DFT results

Ga2InB2P5 [Cm] / PBEsol / mean distance from the In site to its 4 nearest neighbours 2.474 Å
ScInN2 [Cm] / HSE06 / mean distance from the In site to its 4 nearest neighbours 2.161 Å
InCl2I [C2/m] / r2SCAN+D3(BJ) / mean distance from the In site to its 4 nearest neighbours 2.502 Å
Al4InNPAs3 [Cm] / r2SCAN / mean distance from the In site to its 4 nearest neighbours 2.461 Å